Calculated properties

The (0001) face of trigonal Mg₃Y₂Au₄ (P3̄m1, No. 164) (9.5 Å slab) was studied in DFT-PBEsol, where its work function equals 3.6 eV.
Within DFT-r2SCAN, tetragonal BaCo₂B₂ (I4/mmm, No. 139) is found to have an energy of formation of -0.2 eV per atom.